Computed values

Task: estimate the r²SCAN+rVV10 result for the reaction O-H* + Ru(PhEt)(Et-chd) → O-Ru(PhEt)(Et-chd·H)* (Ru(PhEt)(Et-chd) = (1-ethyl-1,4-cyclohexadiene)(ethylbenzene)ruthenium) at a full inhibitor layer of bis(dimethylamino)dimethylsilane (bound by SiMe2(NMe2)2 + H* → SiC4H12N* + C2H7N; 2.1 per nm²), less one molecule per cell, on amorphous SiO₂ film surface with an areal OH density of 4.1/nm² (in-plane cell area 1.45 nm²) (remark: not checked against measurements; a spectator ligand has slipped on or left its metal; one patch of a glass that a learned potential made; the reference layer relaxed to a lower form; the slab has a lower form).
Answer: energy of the transition state with respect to the separated reactants 0.75 eV, ΔE‡ (from the adsorbed state) 1.79 eV and ΔE‡ shift of the TS level by the inhibitor (inhibited − uninhibited, best site on each) 1.55 eV